Computed values

1. TaSiP2 [Amm2]: PET-OMAD-S (machine-learned potential) bulk modulus 142 GPa
2. HgGeS [P3m1]: PBEsol bulk modulus 23 GPa